{"compound": "alpha-aluminum oxide", "space_group": "R-3c", "system": "C-Cu pair (C_O–Cu_i), in its lowest form at each charge", "method": "r2SCAN meta-GGA", "remark": "the spin is unsure; not checked against measurements", "trace of the relaxation volume tensor for q = +1, EF at the VBM [Å³]": 15.2, "relaxation volume of the defect with charge +1, electron chemical potential at the CBM [Å³]": 23.1}
{"compound": "monoclinic zirconium dioxide", "space_group": "P21/c", "system": "C-Ge pair (C_O–Ge_Zr), in its lowest form at each charge", "method": "DD-r2SCAN", "remark": "not checked against measurements", "trace of the relaxation volume tensor for q = -2, EF at the VBM [Å³]": 9.9, "relaxation volume of the defect with charge -2, electron chemical potential at the CBM [Å³]": 9.3, "change in formation energy per unit tensile biaxial strain in the (001) plane for charge state -2 with the Fermi level at the valence band maximum [meV/%]": -98, "strain derivative of the defect formation energy under uniaxial tension along [100], charge state -2, Fermi level at the VBM [meV/%]": -180}
{"compound": "monoclinic HfO2", "space_group": "P21/c", "system": "In on Hf's site next to interstitial H, in its lowest form at each charge", "method": "HSEsol", "remark": "not checked against measurements", "trace of the relaxation volume tensor for q = +1, EF at the VBM [Å³]": 3.8, "relaxation volume of the defect with charge +1, electron chemical potential at the CBM [Å³]": 5.6}
{"compound": "α-quartz SiO2", "space_group": "P3221", "system": "C on O's site next to S on O's site, in its lowest form at each charge", "method": "DD-r2SCAN", "remark": "not checked against measurements", "trace of the relaxation volume tensor for q = +1, EF at the VBM [Å³]": 5.1, "relaxation volume of the defect with charge +1, electron chemical potential at the CBM [Å³]": 25.7}
{"compound": "rutile germania", "space_group": "P42/mnm", "system": "Ir substituting for Ge, in its lowest form at each charge", "method": "r2SCAN meta-GGA", "remark": "not checked against measurements", "trace of the relaxation volume tensor for q = +1, EF at the VBM [Å³]": 4.6, "relaxation volume of the defect with charge +1, electron chemical potential at the CBM [Å³]": 12.9}
{"compound": "zinc-blende GaP", "space_group": "F-43m", "system": "Cd on Ga's site next to Zn on Ga's site, in its lowest form at each charge", "method": "DD-r2SCAN", "remark": "not checked against measurements", "trace of the relaxation volume tensor for q = -1, EF at the VBM [Å³]": 8.2, "relaxation volume of the defect with charge -1, electron chemical potential at the CBM [Å³]": 11.1, "min. slope of formation energy vs. (001) biaxial tensile strain across orientational variants of the defect, q = -1, EF = VBM [meV/%]": -70, "largest (most positive) strain derivative of the formation energy among defect orientations, (001) biaxial tension, charge state -1, Fermi level at the valence band maximum [meV/%]": -19, "lowest slope of formation energy vs. tensile strain among defect orientations, uniaxial stress along [110], charge -1, Fermi level at the valence band maximum [meV/%]": -46, "max ∂E_form/∂ε for [110] uniaxial stress, tension positive, maximum taken over orientations, charge state q = -1, εF = VBM [meV/%]": 28}
{"compound": "HfSiO4", "space_group": "I41/amd", "system": "Y on Hf's site next to interstitial H, in its lowest form at each charge", "method": "HSE06 hybrid DFT", "remark": "the pair may not be bound; not checked against measurements", "trace of the relaxation volume tensor for q = -2, EF at the VBM [Å³]": 12.2, "relaxation volume of the defect with charge -2, electron chemical potential at the CBM [Å³]": 4.3, "change in formation energy per unit tensile biaxial strain in the (001) plane for charge state -2 with the Fermi level at the valence band maximum [meV/%]": -162, "lowest slope of formation energy vs. tensile strain among defect orientations, uniaxial stress along [100], charge -2, Fermi level at the valence band maximum [meV/%]": -105, "max ∂E_form/∂ε for [100] uniaxial stress, tension positive, maximum taken over orientations, charge state q = -2, εF = VBM [meV/%]": -49}
{"compound": "zinc-blende gallium(III) arsenide", "system": "K in an interstitial position, in the lowest form on its migration path", "method": "r2SCAN meta-GGA", "remark": "this method missed its lab check", "trace of the relaxation volume tensor for q = +1, EF at the VBM [Å³]": 31.1, "relaxation volume of the defect with charge +1, electron chemical potential at the CBM [Å³]": 48.8}
{"compound": "wurtzite aluminum nitride", "system": "Hf-Si pair (Hf_Al–Si_Al), in its lowest form at each charge", "method": "r2SCAN meta-GGA", "remark": "not checked against measurements", "trace of the relaxation volume tensor for q = +1, EF at the VBM [Å³]": 5.6, "relaxation volume of the defect with charge +1, electron chemical potential at the CBM [Å³]": 12.3, "change in formation energy per unit tensile biaxial strain in the (001) plane for charge state +1 with the Fermi level at the valence band maximum [meV/%]": -91, "lowest slope of formation energy vs. tensile strain among defect orientations, uniaxial stress along [100], charge +1, Fermi level at the valence band maximum [meV/%]": -69, "max ∂E_form/∂ε for [100] uniaxial stress, tension positive, maximum taken over orientations, charge state q = +1, εF = VBM [meV/%]": -10}
{"compound": "diamond cubic Si", "space_group": "Fd-3m", "system": "Au on Si's site next to interstitial Na, in its lowest form at each charge", "method": "r2SCAN meta-GGA", "remark": "the spin is unsure", "trace of the relaxation volume tensor for q = +1, EF at the VBM [Å³]": 17.1, "relaxation volume of the defect with charge +1, electron chemical potential at the CBM [Å³]": 14.3, "min. slope of formation energy vs. (001) biaxial tensile strain across orientational variants of the defect, q = +1, EF = VBM [meV/%]": -244, "largest (most positive) strain derivative of the formation energy among defect orientations, (001) biaxial tension, charge state +1, Fermi level at the valence band maximum [meV/%]": -74, "lowest slope of formation energy vs. tensile strain among defect orientations, uniaxial stress along [110], charge +1, Fermi level at the valence band maximum [meV/%]": -148, "max ∂E_form/∂ε for [110] uniaxial stress, tension positive, maximum taken over orientations, charge state q = +1, εF = VBM [meV/%]": -35}
{"compound": "periclase (magnesia)", "system": "C-vacancy pair (C_O–V_O), in the lowest form on its migration path", "method": "DFT (PBEsol)", "remark": "a rival form or path lies close; not checked against measurements", "trace of the relaxation volume tensor for q = -2, EF at the VBM [Å³]": 17.4, "relaxation volume of the defect with charge -2, electron chemical potential at the CBM [Å³]": -2.1}
{"compound": "rhombohedral LAO", "space_group": "R-3c", "system": "Sr-H pair (Sr_La–H_i), in its lowest form at each charge", "method": "HSEsol", "remark": "rough, as the host's stress is far from linear; the pair may not be bound; not checked against measurements", "trace of the relaxation volume tensor for q = -2, EF at the VBM [Å³]": 6.6, "relaxation volume of the defect with charge -2, electron chemical potential at the CBM [Å³]": 10.2, "change in formation energy per unit tensile biaxial strain in the (001) plane for charge state -2 with the Fermi level at the valence band maximum [meV/%]": -41, "lowest slope of formation energy vs. tensile strain among defect orientations, uniaxial stress along [100], charge -2, Fermi level at the valence band maximum [meV/%]": -162, "max ∂E_form/∂ε for [100] uniaxial stress, tension positive, maximum taken over orientations, charge state q = -2, εF = VBM [meV/%]": 88}
{"compound": "4H-silicon carbide", "space_group": "P63mc", "system": "N-N pair (N_C–N_C), in its lowest form at each charge", "method": "DD-r2SCAN", "remark": "the pair may not be bound; not checked against measurements", "trace of the relaxation volume tensor for q = +2, EF at the VBM [Å³]": -5.4, "relaxation volume of the defect with charge +2, electron chemical potential at the CBM [Å³]": -4.4, "change in formation energy per unit tensile biaxial strain in the (001) plane for charge state +2 with the Fermi level at the valence band maximum [meV/%]": 64, "lowest slope of formation energy vs. tensile strain among defect orientations, uniaxial stress along [100], charge +2, Fermi level at the valence band maximum [meV/%]": 22, "max ∂E_form/∂ε for [100] uniaxial stress, tension positive, maximum taken over orientations, charge state q = +2, εF = VBM [meV/%]": 28}
{"compound": "ZrSiO4", "space_group": "I41/amd", "system": "La on Zr's site next to N on O's site, in its lowest form at each charge", "method": "HSE06 hybrid DFT", "remark": "the pair may not be bound; not checked against measurements", "trace of the relaxation volume tensor for q = -1, EF at the VBM [Å³]": 20.0, "relaxation volume of the defect with charge -1, electron chemical potential at the CBM [Å³]": 15.6}
{"compound": "wurtzite zinc(II) oxide", "space_group": "P63mc", "system": "S-Zn pair (S_O–Zn_i), in its lowest form at each charge", "method": "r2SCAN meta-GGA", "remark": "not checked against measurements", "trace of the relaxation volume tensor for q = +2, EF at the VBM [Å³]": 26.9, "relaxation volume of the defect with charge +2, electron chemical potential at the CBM [Å³]": 30.2, "change in formation energy per unit tensile biaxial strain in the (001) plane for charge state +2 with the Fermi level at the valence band maximum [meV/%]": -270, "lowest slope of formation energy vs. tensile strain among defect orientations, uniaxial stress along [100], charge +2, Fermi level at the valence band maximum [meV/%]": -73, "max ∂E_form/∂ε for [100] uniaxial stress, tension positive, maximum taken over orientations, charge state q = +2, εF = VBM [meV/%]": -68}
{"compound": "c-boron nitride", "system": "C-Mg pair (C_N–Mg_B), in its lowest form at each charge", "method": "r2SCAN meta-GGA", "remark": "not checked against measurements", "V_rel (q = 0) [Å³]": 11.1, "dE_f/dε for biaxial strain in the (001) plane, tension positive, q = 0 [meV/%]": -425, "dE_f/dε for uniaxial stress ∥ [110] (ε > 0 in tension, q = 0, min. over orientations) [meV/%]": -247, "strain derivative of the defect formation energy for uniaxial stress along [110] (tensile strain positive), charge state 0, maximum over defect orientations [meV/%]": -181}
{"compound": "α-gallium(III) nitride", "system": "Cd-Zn pair (Cd_Ga–Zn_Ga), in its lowest form at each charge", "method": "r2SCAN meta-GGA", "remark": "not checked against measurements", "trace of the relaxation volume tensor for q = -1, EF at the VBM [Å³]": 9.6, "relaxation volume of the defect with charge -1, electron chemical potential at the CBM [Å³]": 3.9, "change in formation energy per unit tensile biaxial strain in the (001) plane for charge state -1 with the Fermi level at the valence band maximum [meV/%]": -116, "lowest slope of formation energy vs. tensile strain among defect orientations, uniaxial stress along [100], charge -1, Fermi level at the valence band maximum [meV/%]": -67, "max ∂E_form/∂ε for [100] uniaxial stress, tension positive, maximum taken over orientations, charge state q = -1, εF = VBM [meV/%]": 4}
{"compound": "ordered Hf0.5Zr0.5O2", "space_group": "Pc", "system": "Si-Sr pair (Si_Hf–Sr_Hf), an ordered alloy, in its lowest form at each charge", "method": "DD-r2SCAN", "remark": "not checked against measurements", "trace of the relaxation volume tensor for q = -2, EF at the VBM [Å³]": 10.6, "relaxation volume of the defect with charge -2, electron chemical potential at the CBM [Å³]": 6.3, "change in formation energy per unit tensile biaxial strain in the (001) plane for charge state -2 with the Fermi level at the valence band maximum [meV/%]": -191, "strain derivative of the defect formation energy under uniaxial tension along [100], charge state -2, Fermi level at the VBM [meV/%]": -20}
{"compound": "bixbyite indium(III) oxide", "space_group": "Ia-3", "system": "Al-W pair (Al_In–W_In), in its lowest form at each charge", "method": "r2SCAN meta-GGA", "remark": "not checked against measurements", "trace of the relaxation volume tensor for q = +3, EF at the VBM [Å³]": -10.0, "relaxation volume of the defect with charge +3, electron chemical potential at the CBM [Å³]": 6.2, "min. slope of formation energy vs. (001) biaxial tensile strain across orientational variants of the defect, q = +3, EF = VBM [meV/%]": 89, "largest (most positive) strain derivative of the formation energy among defect orientations, (001) biaxial tension, charge state +3, Fermi level at the valence band maximum [meV/%]": 113, "lowest slope of formation energy vs. tensile strain among defect orientations, uniaxial stress along [110], charge +3, Fermi level at the valence band maximum [meV/%]": 25, "max ∂E_form/∂ε for [110] uniaxial stress, tension positive, maximum taken over orientations, charge state q = +3, εF = VBM [meV/%]": 42}